First-principles data

| compound | case | theory | remark | result |
|---|---|---|---|---|
| Co at the coincidence heterointerface of Cu(111) on Si-terminated 3C-SiC(111) | 1 solute per 0.72 nm², 13:9 surface unit cell match, twist angle 13.9°, SiC strain -1.4% and -1.4% | r²SCAN | this method missed its lab check; an idealized interface, with no sites tried inside the SiC; the conductor would break within itself first; includes a transfer of charge that parted faces wouldn't have | Rice-Wang ΔW_sep per solute, solute retained on the cleaved SiC surface (< 0 embrittling) 0.24 eV; solute-induced change in the work of separation per unit area, with the solute left on the SiC fracture surface 0.05 J/m2 |
| interstitial H at the metastable form of the coincidence interface of IrAl(110) with O-terminated α-quartz SiO2(0001) | one solute atom per 1.27 nm², matched at 10:6 surface cells, rotated by 0°, SiO2 strained by 1.4% and -0.6% | r²SCAN | this method missed its lab check; an idealized interface, with no sites tried inside the SiO2; the partner has distorted; the clean interface may be only metastable; the host has moments that may be an artifact; the conductor would break within itself first; the fracture surfaces are metastable; the bare oxygen-rich face may have a lower form | Rice-Wang ΔW_sep per solute, solute retained on the cleaved IrAl surface (< 0 embrittling) 0.25 eV; solute-induced change in the work of separation per unit area, with the solute left on the IrAl fracture surface 0.03 J/m2 |
| Co solute atom at the [1-10]-axis Σ11 symmetric tilt CSL boundary on the (332) plane of fcc Cu | solute coverage of one atom per 1.20 nm² | r²SCAN | only its sign was checked against measurements | Rice-Wang change in work of separation per solute atom, solute at its most stable site on either fracture surface (negative if embrittling) 0.00 eV; segregation-induced change in ideal work of fracture per unit area, solute at its most stable site on either fracture surface 0.00 J/m2 |
| Al located at the Σ7 (0001) twist grain boundary of hcp Ru | solute coverage of one atom per 1.33 nm² | RPBE | only its sign in r2SCAN was checked against measurements | Rice-Wang change in work of separation per solute atom, solute at its most stable site on either fracture surface (negative if embrittling) -0.45 eV |